Calculated properties

TiO₂ (100) (P4₂/mnm) grown on PbSe (100) (Fm3̄m) by r2SCAN+rVV10 → work of separation 0.320 J/m², shortest distance across 2.93 Å, interface dipole 0.470 eV
LaGaO₃/AgNb₀.₅Ta₀.₅O₃ on GdScO₃(001) by a dielectric-dependent hybrid + spin-orbit coupling (remark: this method failed a lab check: barrier for electrons) → electron barrier from the first layer into the second -2.11 eV
ZnF₂ (100) (P4₂/mnm)/Ta₃N₅ (001) (Cmcm) by r2SCAN+rVV10 with HSE06 band edges → valence offset (film less substrate) -3.53 eV, conduction offset (film less substrate) 0.389 eV
Ta₀.₆Nd₀.₄O₂.₁/4H-SiC by dielectric-dependent PBE0 (remark: a learned potential made the glass; 4f levels left out) → calculated insulator gap 5.82 eV